Computed values

Interstitial B in monoclinic HfO2 (P21/c) (net spin 0 μB at charge +3 and 1 μB at charge +2, in a metastable form at charge +2) was studied in HISS (remark: one charge is never the lowest (negative U); from an extrapolated curve; such barriers missed their lab check, and real ones can be far lower), where its Eb,n (classical, CC diagram, q = +3 before capture) equals 0.01 eV and its Marcus barrier height for electron trapping at the defect with charge +3 equals 0.02 eV.